Computed values

r²SCAN+rVV10//rev-vdW-DF2 predicts that the decomposition of (CH3)3CNH2* to (CH3)3CNH* + H* on the (110) surface of molybdenum precovered with ethylbenzene at 1.7 molecules per square nanometer (1.75 nm² cell, PhEt: ethylbenzene) (remark: the same calculation in rev-vdW-DF2 missed its lab check on clean surfaces' barriers; the barrier may be too high, as the path starts above the reactants' lowest state; the layer rearranges into a higher form than its reference, and a lower one may exist; the search may have missed a lower arrangement of the layer; the clean surface's cell may differ in width) has an energy of the transition state less that on the clean surface, both relative to the gas of 0.53 eV.
RPBE//rev-vdW-DF2 predicts that the reaction Rh(MeCp)(chd)* + O* → Rh(cyclo[C(CH2)CHCHCHCH])(chd)* + OH* on Rh(211) precovered with 7.9 O per nm² (1.78 nm² cell, chd: 1,3-cyclohexadiene) (remark: the layer rearranges into a higher form than its reference, and a lower one may exist; it binds differently on the clean surface; the clean surface's cell may differ in width) has an energy of the transition state less that on the clean surface, both relative to the gas of 2.77 eV.
RPBE//rev-vdW-DF2 predicts that the reaction Ir(MeCp)(chd)* → Ir(cyclo[CH2CHCHCHCHCH])(MeCp)* + H* on Ir(211) precovered with 5.5 H per nm² (1.82 nm² cell, chd: 1,3-cyclohexadiene) (remark: the clean surface's value is doubtful; it binds differently on the clean surface) has an energy of the transition state less that on the clean surface, both relative to the gas of 1.15 eV.
rev-vdW-DF2 gives CH3OH* → CH3O* + H* on Ru(10-15) with 1.2 2,3-dimethylbutadiene molecules per nm² preadsorbed (1.69 nm² cell, dmbd: 2,3-dimethylbutadiene) (remark: this method missed its lab check on clean surfaces' barriers; the clean surface's cell may differ in width) an energy of the transition state less that on the clean surface, both relative to the gas of 0.09 eV.
optB88-vdW//rev-vdW-DF2 predicts that the reaction MoH2Cp2* → MoH2(cyclo[CCHCHCHCH])(Cp)* + H* on Si-terminated tetragonal MoSi2(112) precovered with 3.6 N(CH3)2 per nm² (simulation cell of 1.65 nm² in the surface plane) (remark: the same calculation in rev-vdW-DF2 missed its lab check on clean surfaces' barriers; it binds differently on the clean surface) has an energy of the transition state less that on the clean surface, both relative to the gas of 0.97 eV.
rev-vdW-DF2 gives the elementary reaction W(CH3)6* → W(CH2)(CH3)5* + H* on Si-terminated WSi2(112) (tetragonal phase) at a preadsorbed Si coverage of 14.5 nm⁻² (simulation cell of 1.24 nm² in the surface plane) (remark: this method missed its lab check on clean surfaces' barriers; the search may have missed a lower arrangement of the layer; a lower path, on which other bonds change too, may exist; the barrier may be too low, as DFT didn't follow the whole path; it binds differently on the clean surface; the clean surface's value is doubtful) an energy of the transition state less that on the clean surface, both relative to the gas of 1.27 eV.